Calculated properties

r2SCAN run on Al vacancy near the interface of SiO2 on the polar faces of Al0.25Ga0.75N, 0.6 Å into the Al0.25Ga0.75N from interface 1, the metal face, (0001), of Al0.25Ga0.75N against SiO2, at a site bonded to 3 N + 1 O, Fermi level at the VBM of Al0.25Ga0.75N, against fcc Al (remark: one site in one model; not checked against measurements) finished: formation energy for a defect charge of -1 = 8.42 eV, formation energy for a defect charge of -2 = 9.94 eV, formation energy for a defect charge of -3 = 12.24 eV
HSE06 run on an O vacancy near the interface of amorphous La2O3 on amorphous HfO2, 5.7 Å into the amorphous La2O3 from interface 1, at a site bonded to 4 La, Fermi level at the VBM of amorphous La2O3, against O2 molecules (remark: one site in one model; not converged with the cell's size; not checked against measurements) finished: formation energy for a defect charge of -1 = 10.33 eV
rev-vdW-DF2 run on Rh(C2H4)2Cp adsorbed on Rh(100) (remark: this method missed its lab check; an adsorbate's ring lies on the surface, and has nearly left its metal; some starts fell apart, so it may be short-lived) finished: formation energy (against Rh(C2H4)2Cp(g)) = -3.41 eV, formation energy, ΔE_form, using solid Rh, CH4 gas and H2 gas as references = 6.99 eV
RPBE//rev-vdW-DF2 run on Al(CH3CH(CH2)CH3)2 surface species on the Al-terminated (10-11) facet of Ni2Al3 (remark: the same calculation in rev-vdW-DF2 missed its lab check) finished: formation energy, ΔE_form, using solid Al, CH4 gas and H2 gas as references = 6.21 eV
r2SCAN run on a C vacancy near the interface of nitrided SiO2 on the polar faces of 4H-SiC, 0.8 Å into the 4H-SiC from interface 2, the C face, (000-1), of 4H-SiC against nitrided SiO2, at a site bonded to 1 O + 3 Si, Fermi level at the VBM of 4H-SiC, against graphite (remark: one site in one model; the defect moves or rebonds away from this site; not checked against measurements) finished: formation energy for a defect charge of +2 = -0.39 eV
r2SCAN run on O at an interstitial site near the interface between (001)-oriented silicon and its SiO2 overlayer in model 3, 0.1 Å into Si from interface 1, q=0 bonding 2 Si, q=-2 bonding 2 Si, EF at VBM(Si), O2 molecule reservoir (remark: one site in one model; its rebonding leaves an atom further out short of a bond; not checked against measurements) finished: formation energy for a defect charge of -1 = -0.62 eV, formation energy for a defect charge of -2 = 0.20 eV
r2SCAN run on O at an interstitial site in amorphous In-Ga oxide (In:Ga = 2:1 at. ratio), where the defect of charge 0 is a peroxide species, first O coordinated to Ga at 1.92 Å and In at 2.18 Å, second to In at 2.15 and 2.26 Å, EF at the bottom of the conduction band, with respect to 1/2 O2 (remark: a learned potential made the glass; not checked against measurements, and a related check on crystals missed; one site in one model) finished: energy of formation for charge state 0 = 0.73 eV, energy of formation for charge state -2 = -0.60 eV
optB88-vdW//rev-vdW-DF2 run on SiH3SiHSiH3 adsorbed on Si-terminated IrSi(011) (axes b < a < c) with 8.9 Cl per nm² adsorbed beforehand, surface cell area 1.57 nm² (remark: the same calculation in rev-vdW-DF2 missed its lab check on clean surfaces; the layer rearranges into a higher form than its reference, and a lower one may exist) finished: energy of formation from SiH4(g) and H2(g) = -0.35 eV
HSE06 run on substitutional F at the O site in amorphous InGaZnO4 quenched at 270 K/ps, averaged over 3 sites with the defect anion coordinated by 2 In and 1 Ga, EF at the CBM, referenced to ½F2 and ½O2 (remark: a learned potential made the glass; not checked against measurements; some of its traps are shallow in r2SCAN, and may ionise in a larger cell) finished: energy of formation for charge state -1 = 0.54 eV
RPBE//rev-vdW-DF2 run on SiI2CH3* on TiSi2(131) (C54 phase, Si/Ti termination, cell with a < b < c) (remark: the same calculation in rev-vdW-DF2 missed its lab check; some starts fell apart, so it may be short-lived) finished: ΔEf [CH4(g)/SiH4(g)/HI(g)/H2(g) reference] = -2.26 eV
r2SCAN run on H interstitial close to the Ge(110)/GeO2 interface, 5.6 Å into the amorphous GeO2 from interface 2, bonded to 1 O at charge +1, bonded to 1 O at charge -1, Fermi level at the VBM of Ge, against H2 molecules (remark: one site in one model; its rebonding leaves an atom further out short of a bond; the H stays a proton, with its electrons on the stack's own atoms; not checked against measurements) finished: formation energy for a defect charge of 0 = 0.75 eV, formation energy for a defect charge of -1 = 1.29 eV
rev-vdW-DF2 run on atomic O adsorbed on Ru(10-15) precovered with 2.2 tmm per nm², 1.35 nm² cell, tmm: trimethylenemethane (remark: this method missed its lab check on clean surfaces; the layer rearranges into a lower form than its reference; the search may have missed a lower arrangement of the layer) finished: energy of formation from H2O(g) and H2(g) = -0.86 eV, change in adsorption energy relative to the clean surface (positive = weaker binding) = -0.09 eV
HISS run on interstitial-type O defect near the boundary of non-crystalline Al2O3 on non-crystalline InGa3Zn2O8, 1.9 Å into the amorphous InGa3Zn2O8 from interface 1, bonded to 2 Ga + 1 Zn at charge +1, bonded to 1 Ga + 1 In + 1 Zn at charge -2, Fermi level at the VBM of amorphous InGa3Zn2O8, against O2 molecules (remark: one site in one model; its depth differs with its charge; not checked against measurements) finished: formation energy for a defect charge of -1 = 4.08 eV
r2SCAN run on substitutional F on the O site in amorphous In-Zn-O (In:Zn = 5:1), O site originally coordinated by Zn (2.07 Å) and three In (2.16, 2.19, 2.33 Å), EF at the CBM, referenced to ½F2 and ½O2 (remark: a learned potential made the glass; not checked against measurements; one site in one model; includes a lasting rearrangement of the glass) finished: energy of formation for charge state +1 = -1.93 eV
HISS run on O at an interstitial site in amorphous In-Zn oxide (In:Zn = 1:1 at. ratio), at a site where it rests at charge 0 as a peroxide ion, with O bonded to In at 2.19 Å, In at 2.23 Å, In at 2.30 Å, and O bonded to Zn at 1.99 Å, In at 2.27 Å, Fermi level at the conduction band minimum, against ½O2 (remark: a learned potential made the glass; not checked against measurements, and a related check on crystals missed; one site in one model; includes a lasting rearrangement of the glass) finished: energy of formation for charge state -2 = -1.68 eV
r2SCAN run on near-interfacial oxygen vacancy in the HfO2/GaN(0001) system, HfO2/GaN interface #2 (N-polar, (000-1)), 3.9 Å on the amorphous HfO2 side, bonded to 4 Hf, EF at the valence-band top of GaN, O2 molecules as reference (remark: one site in one model; the defect moves or rebonds away from this site; a lower structure may be missing; not checked against measurements) finished: formation energy for a defect charge of +2 = 0.55 eV
HSE06+D3(BJ) run on V_O near the a-Al2O3/1L-WSe2 interface, site with bonds to 3 Al in the amorphous Al2O3 layer, 4.9 Å from interface 2, EF at the top of the monolayer WSe2 valence band, with respect to O2 molecules (remark: one site in one model; not converged with the cell's size; a lower structure may be missing; not checked against measurements) finished: formation energy for a defect charge of +2 = 3.34 eV
optB88-vdW//rev-vdW-DF2 run on Al(N(CH3)2)3F adsorbed on Al/Ru-terminated RuAl(110) (remark: the same calculation in rev-vdW-DF2 missed its lab check) finished: formation energy with Al(s), CH4(g), NH3(g), HF(g) and H2(g) as reference species = 0.30 eV
optB88-vdW//rev-vdW-DF2 run on hfac adsorbed on Al-terminated θ-CuAl2(001) precovered with 8.2 F per nm², 1.83 nm² cell, hfac: hexafluoroacetylacetonate (remark: the same calculation in rev-vdW-DF2 missed its lab check on clean surfaces; the surface itself rearranges; the layer rearranges into a lower form than its reference; an adsorbed state may be short-lived; may include a further rebuilding of the surface) finished: ΔEf [H2O(g)/CH4(g)/HF(g)/H2(g) reference] = 6.25 eV, change in adsorption energy relative to the clean surface (positive = weaker binding) = 0.61 eV
HSE06 run on H interstitial close to the Si(001)/Al2O3 interface, 0.5 Å into the amorphous Al2O3 from interface 1, the upper (001) face of Si against Al2O3, bonded to 1 O at charge +1, bonded to 1 Al at charge -1, Fermi level at the VBM of Si, against H2 molecules (remark: one site in one model; not checked against measurements) finished: formation energy for a defect charge of -1 = 1.68 eV
HSE06 run on Ga at the As site near the In0.5Ga0.5As(110) interface with Al2O3 on top, 0.7 Å into the In0.5Ga0.5As from interface 1, the upper (110) face of In0.5Ga0.5As against Al2O3, at a site bonded to 1 Al + 2 Ga + 1 In, Fermi level at the VBM of In0.5Ga0.5As, against α-Ga and grey As (remark: one site in one model; includes a wider rearrangement of the stack; a hybrid's energy for a metal is a doubtful reference; not checked against measurements) finished: formation energy for a defect charge of +1 = 0.13 eV
RPBE//rev-vdW-DF2 run on SiH2I on Mo3Si(110) with Si termination and an Br precoverage of 7.4 per nm², surface cell area 1.35 nm² (remark: the same calculation in rev-vdW-DF2 missed its lab check on clean surfaces; the layer rearranges into a higher form than its reference, and a lower one may exist) finished: E_form (ref. SiH4(g), HI(g), H2(g)) = 0.77 eV
r2SCAN+rVV10//rev-vdW-DF2 run on atomic H adsorbed on Ni-terminated δ-Ni2Si(100) (axes b < a < c) precovered with 7.6 H per nm², surface cell area 1.05 nm² (remark: the same calculation in rev-vdW-DF2 missed its lab check on clean surfaces) finished: formation energy referenced to gas-phase H2 = -0.24 eV, change in adsorption energy relative to the clean surface (positive = weaker binding) = 0.11 eV
r2SCAN+rVV10//rev-vdW-DF2 run on C6H6-precovered Mo(110) (1.1 C6H6 per nm²) with adsorbed NH2NH, surface cell area 1.75 nm² (remark: the same calculation in rev-vdW-DF2 missed its lab check on clean surfaces) finished: energy of formation from NH3(g) and H2(g) = -0.24 eV